Simulation summary

TM gives an indium-on-gallium substitution (InGa) in L12 Fe<sub>3</sub>Ga (substitution level 1/8) (remark: doubtful: it includes the strain energy of another functional's geometry) a substitution energy of 1.39 eV. MACE-MPA-0 (machine-learned potential) predicts that a zinc-on-palladium substitution (ZnPd) (site 3 of 4) in Cr<sub>2</sub>MnPd<sub>9</sub> (space group P4/mmm, No. 123) (substitution level 1/36) has a substitution energy of -0.78 eV. mBEEF predicts that Cl substituting for Se (6-fold site) in As8Se3 (space group R-3m) (1 in 12) (remark: doubtful: it includes the strain energy of another functional's geometry) has a substitution energy of 0.06 eV. BEEF-vdW predicts that Ca substituting for Sr in Sr2MgGa3Al4 (space group C222) (1 in 6) (remark: doubtful: it includes the strain energy of another functional's geometry) has a substitution energy of 0.20 eV. r2SCAN+SOC predicts that a tungsten-on-zirconium substitution (WZr) in ZrRhZnIn (space group F-43m, No. 216) (substitution level 1/8) has a substitution energy of 2.49 eV. DFT (LDA) gives Ag substituting for Al in AlN (space group Fm-3m) (1 in 27) (remark: doubtful: it includes the strain energy of another functional's geometry) a substitution energy of 8.25 eV. SevenNet-0 (machine-learned potential) predicts that a sulfur-on-oxygen substitution (SO) (2-fold site) in IrCu<sub>2</sub>O<sub>5</sub> (space group C2/c, No. 15) (substitution level 1/30) has a substitution energy of 1.97 eV. DFT (r2SCAN) predicts that Pt substituting for Pd (5-fold site) in La2Pd3ZnSn4 (space group C222) (1 in 9) has a substitution energy of -0.37 eV. DFT (r2SCAN) gives a gallium-on-tin substitution (GaSn) in CsRbSnI<sub>6</sub> (space group F-43m, No. 216) (substitution level 1/4) a substitution energy of 0.86 eV. OFR2 predicts that a phosphorus-on-tellurium substitution (PTe) in Y<sub>5</sub>Te (space group P4/mmm, No. 123) (substitution level 1/4) has a substitution energy of 0.27 eV. DFT (r2SCAN) predicts that a cadmium-on-gallium substitution (CdGa) (site 1 of 2) in ScInGaN<sub>3</sub> (space group C2/m, No. 12) (substitution level 1/4) has a substitution energy of 2.72 eV. DFT (PBEsol) gives Hf substituting for Zr (14-fold site) in ZrCoSi2 (space group Immm) (1 in 8) (remark: doubtful: it relaxed to a cell whose proportions differ from the given one's by over 8%) a substitution energy of 0.33 eV.